Task: estimate the r²SCAN result for HgMoO4 [C2/c] (-2.4% biaxial strain in the (100) plane).
Answer: minimum optical phonon frequency ω_min at the Γ point (imaginary modes negative) 66.71 cm⁻¹, orientationally averaged electronic relative permittivity εr,∞ 5.138 and mean long-wavelength refractive index 2.267

Task: estimate the HSE06 result for monoclinic GaAl2BSb4 [Pm, No. 6].
Answer: calculated minimum direct band gap 0.939 eV, hole eff. mass (directional harmonic avg.) 0.158 mₑ, isotropic shear modulus μ (Hill approximation) 40.55 GPa, Hill-averaged Young's modulus 100.2 GPa, ν_VRH 0.236 and Vickers hardness predicted by an empirical model 6.122 GPa

Task: estimate the r²SCAN result for rhombohedral LiSc2NbO6 [R3, No. 146] (+3% biaxial strain in the (0001) plane) (remark: without LO-TO splitting).
Answer: ω_max(Γ) 708 cm⁻¹

Q: What does r²SCAN give for SrCaF2Br2 [P-1]?
A: The cell volume per atom is 25.9 Å³ per atom.

Q: What does PBEsol give for orthorhombic BeCd4S2Se3 [Imm2, No. 44]?
A: The minimum optical phonon frequency ω_min at the Γ point (imaginary modes negative) is 31.04 cm⁻¹.

Q: What does LDA give for In2Al2GaP4As [Imm2] (remark: doubtful: it includes the strain energy of another functional's geometry)?
A: The ΔHf is -0.39 eV per atom.

Q: What does r²SCAN give for monoclinic Pb2HgSn3Se6 [C2/m, No. 12] (remark: doubtful: the gap is so narrow that the bands may be inverted)?
A: The average electron effective mass is 0.16 mₑ.

Q: What does PBEsol give for monoclinic La3GdY4Bi4 [C2/m, No. 12]?
A: The bulk modulus B is 58 GPa.

Q: What does r²SCAN+D3(BJ) give for NbOCl2Br [C2/m]?
A: The average electron effective mass is 1.20 mₑ.

Task: estimate the HSE06 result for tetragonal Tl2SeBr6 [I4/m, No. 87].
Answer: length of lattice vector a 7.406 Å, c 10.85 Å, density 5.399 g/cm^3, ⟨dNN⟩ 2.778 Å and average distance from Tl to its 12 nearest neighbors 3.755 Å

Q: What does HSE06 give for tetragonal BaAg3Ga [I4mm, No. 107] (remark: doubtful: it includes the strain energy of another functional's geometry)?
A: The ΔHf is -0.23 eV per atom.

Task: estimate the DD-RSH-CAM result for 3R-MoS2 [R3m] (at 1 GPa).
Answer: calculated minimum direct band gap 2.199 eV

Task: estimate the LDA result for tetragonal SrCa2Cd [P4mm, No. 99].
Answer: ΔHf -0.18 eV per atom

Task: estimate the r²SCAN result for In4AsP3 [Pm-3m] (+2% uniaxial strain along [110], other dimensions held).
Answer: ⟨dNN⟩ 2.773 Å, shortest In nearest-neighbour distance 2.773 Å and maximum first-shell bond length around indium 2.801 Å

Q: What does SevenNet-0 (machine-learned potential) give for rhombohedral CuInAl3GaS8 [R3m, No. 160] (remark: without LO-TO splitting)?
A: The ω_max(Γ) is 405 cm⁻¹.

Task: estimate the LDA result for monoclinic K2YBiS4 [P2/m, No. 10].
Answer: ΔHf -1.60 eV per atom

Q: What does r²SCAN give for orthorhombic Co4HfNbSi4 [Cmmm, No. 65] (on the lattice of Co4HfZrSi4)?
A: The λ is 0.264 and the mean free path le of conduction electrons at room temperature is 7.451 nm.

Q: What does PBEsol give for Fr4ZnP2 [R-3m]?
A: The bulk modulus B is 15 GPa.

Task: estimate the PBEsol result for tetragonal Na2BiOF5 [I4mm, No. 107] (remark: without LO-TO splitting).
Answer: ω_max(Γ) 662 cm⁻¹

Task: estimate the HSEsol result for rhombohedral ordered Hf0.5Zr0.5RhAs [R3m, No. 160].
Answer: calculated minimum direct band gap 1.454 eV

Q: What does LDA give for TiVS4 [P2/m]?
A: The total magnetic moment per atom is 0.07 μB per atom.

Q: What does PBEsol give for orthorhombic La2RhC [Immm, No. 71]?
A: The ΔHf is -0.27 eV per atom.

Task: estimate the optPBE-vdW result for CSbO3 [R-3m].
Answer: highest zone-center phonon frequency of the computed cell 1430 cm⁻¹

Task: estimate the r²SCAN result for K2SrCd2S4 [C2/m].
Answer: ΔHf -1.39 eV per atom